RPBE//rev-vdW-DF2 run on SiH₂I adsorbed on CsCl-type RuSi(110) with Ru/Si termination (remark: the same calculation in rev-vdW-DF2 missed its lab check) finished: formation energy relative to SiH₄(g), HI(g) and H₂(g) = -1.42 eV
PBEsol ΔSCF on r²SCAN+rVV10 geometries run on TiN(111), with a full layer of O in the places of the next N, and H on one O in three, C atom (in C4HF5, which has no bond to the surface; bonded to 2 C and F) of reacted hexafluorobutadiene (split into C4HF5 (with H from the slab, with no bond to the surface) and HF (with H from the slab, with no bond to the surface)), coverage 1.08 per nm² (remark: not checked against measurements; an idealized termination; other products may be lower; a charge-transfer final state, so the main line may lie higher) finished: core-level C 1s binding-energy shift (relative to C bonded to 2 C and F in gaseous C4F6, after adding the adsorbate-free surface's work function) = -3.31 eV
TASK run on interstitial H near the Al₂O₃/Al₀.₂₅Ga₀.₇₅N(0001) interface, 4.6 Å into the Al0.25Ga0.75N from interface 1, the Ga face, (0001), of Al0.25Ga0.75N against Al2O3, bonded to 1 N at charge +1, bonded to 1 Al + 2 Ga at charge -1 (remark: one site in one model; a metastable level in HSE06; the H stays a proton, with its electrons on the stack's own atoms; its depth differs with its charge; the same calculation in HSE06 missed its lab check) finished: ε(0/-1) − E_VBM, Al₀.₂₅Ga₀.₇₅N = 1.40 eV
r²SCAN run on trigonal W₂C (ditungsten carbide) [P-31m], Hᵢ migration, at the highest saddle for diffusion within the (001) plane, H next to 3 W and 1 C finished: partial charge on hydrogen from Bader analysis = -0.47 e, H Bader volume = 3.7 Å³
HSE run on interstitial H near the interface of amorphous HfO2 on amorphous In2O3, 0.5 Å into the amorphous HfO2 from interface 2, bonded to 1 O at charge +1, bonded to 2 In at charge -1 (remark: one site in one model; its depth differs with its charge) finished: net spin polarization N↑ − N↓ in charge state +1 = 0.00 μB, length of the shortest bond formed by the H atom, with O, charge state +1 = 0.997 Å, q_IAO(H), charge state +1 = 0.35 e
CCSD(T)//ωB97X-D3(BJ) run on gaseous SOF3, name: trifluorooxosulfur finished: adiabatic electron affinity EA_ad = 4.34 eV
binary-encounter-Bethe (BEB) theory on Hartree-Fock orbitals with an ωB97M-V threshold run on gaseous Al(AsH3), name: (arsine)aluminium (remark: not checked against measurements) finished: total EI cross section (8 eV) = 1.71 Å², total EI cross section (10 eV) = 3.14 Å², total EI cross section (12 eV) = 4.39 Å², total EI cross section (15 eV) = 5.97 Å², total EI cross section (20 eV) = 8.28 Å², total EI cross section (30 eV) = 10.4 Å²
HSE06-D3(BJ)//r²SCAN+rVV10 run on a-Al₂O₃ (7.2 OH/nm²), full inhibitor layer of HCOOH (bound by HCOOH + OH* → CHO2* + H2O), 1.11 nm² cell, 4.5 molecules per nm² (remark: r2SCAN+rVV10 missed its lab check on layers' densities and losses; one patch of a glass that a learned potential made; sensitive to the site; the slab has a lower form) finished: mean energy of reaction per molecule = -0.38 eV, reaction energy of putting back the most weakly held molecule = -0.02 eV
PBE0-D3(BJ) run on gaseous TiF2(OH)2 finished: Ti-L bond length (L bound through F) = 1.761 Å, Ti-L bond length (L bound through O) = 1.775 Å, q(Ti) of the central atom, IAO = 1.68 e, central-atom Ti charge from Bader charge analysis = 2.42 e
HSE06//r²SCAN+rVV10 run on surface obtained from the bare (111) face of bixbyite-structured In₂O₃ by exchanging 0.6 O per nm² for 2 F apiece, reaction O(surface) + F2(g) → 2 F(surface) + 1/2 O2(g), 1.78 nm² cell (remark: not checked against measurements) finished: ΔE_r averaged over coverage from 0 to this value = -5.24 eV
transition-state theory on rev-vdW-DF2//r²SCAN+rVV10 (no better than guessing on published processes) run on bare TiN(100) versus amorphous SiO₂ with 4.1 OH per nm², initial uptake of W(CO)6 after the inhibitor (dimethylamino)trimethylsilane (100 Pa; a full layer wherever it stays), precursor at 10 Pa (remark: this method missed its lab check on sticking probabilities; first steps on ideal surfaces, not a film's selectivity; one patch of a glass that a learned potential made; the limits are for a further step that takes 1 s or no time; the slab has a lower form; this approach missed its lab check on selectivity; uptake on SiO2 is rough) finished: lower limit of log10 of the uptake rate on TiN(100) over that on SiO₂ at 150 °C = 21.9, lower limit of log10 of the uptake rate on TiN(100) over that on SiO₂ at 250 °C = 14.9, upper end of the estimated range of log10 of the TiN(100)-to-SiO₂ uptake rate ratio at 150 °C = 27.6, upper end of the estimated range of log10 of the TiN(100)-to-SiO₂ uptake rate ratio at 250 °C = 22.7
PBEsol (partly with r²SCAN force constants) + T-matrix and Boltzmann transport run on monoclinic hafnium oxide, phosphorus-for-oxygen substitution, threefold O site, charge +5, P relaxed off the site, like an interstitial beside a vacancy, no free-carrier scattering, 1e20 defects/cm³ (remark: the same calculation in r2SCAN missed its lab check on dopants that give free carriers; the defect's scattering is probably a little low; the host's anharmonic force constants fit less well than usual) finished: defect contribution to the mean phonon scattering rate at 1.5 THz = 19 ns⁻¹, defect contribution to the mean phonon scattering rate at 2 THz = 67 ns⁻¹, defect contribution to the mean phonon scattering rate at 3 THz = 140 ns⁻¹, defect contribution to the mean phonon scattering rate at 4 THz = 150 ns⁻¹, defect contribution to the mean phonon scattering rate at 6 THz = 190 ns⁻¹, defect contribution to the mean phonon scattering rate at 8 THz = 200 ns⁻¹
PBE0-D3(BJ) run on gas-phase reaction CoCl2(tmeda) → CoCl2 + tmeda, tmeda: tetramethylethylenediamine finished: Co-N bond length to the leaving ligand in the reactant = 2.127 Å, total Wiberg-Mayer bond order to the dissociating ligand = 0.47, Σq_Bader over the atoms of the leaving ligand, reactant state = 0.22 e, vertical electronic dissociation energy (unrelaxed fragments) = 289 kJ/mol
PBE0-D3(BJ) run on gaseous GaBr3(PMe3) finished: μ = 8.07 D, HOMO level = -7.65 eV, calculated ε_LUMO − ε_HOMO = 6.73 eV, ZPVE = 308.1 kJ/mol, standard-state entropy at 298 K = 509 J/(mol K), harmonic wavenumber of the strongest infrared band = 983 cm⁻¹
r²SCAN run on underdense amorphous InGaZnO₄ of density 4.75 g/cm³, Zn atom (bonded to 4 O; 3.66 Å from the defect) at interstitial H (charge -1; as a hydroxyl; nearest metals Ga at 2.5 Å, Zn at 2.7 Å, In at 2.8 Å, In at 3.1 Å and In at 3.1 Å) (remark: not checked against measurements; a learned potential made the glass; metals trap two of the electrons, and in HSE06 such forms are almost never as stable as charge +1; includes a lasting rearrangement of the glass; without the cell's charged background, about 0.2 eV higher per unit of positive charge; with the core hole its sign may differ) finished: initial-state Zn 1s core-level binding energy shift relative to the Zn average in the defect-free film = 0.64 eV, change in the atom's initial-state Zn 1s binding energy on introducing the defect = 0.38 eV
r²SCAN run on non-crystalline In–Ga–Zn oxide with [In]:[Ga]:[Zn] = 3:1:2, O atom (bonded to 3 In and 1 Zn at 1.96 to 2.47 Å), defect-free, quenched sample 7 (remark: such values missed their lab check; a learned potential made the glass) finished: C_Q(¹⁷O) = 3.44 MHz, electric field gradient asymmetry parameter = 0.60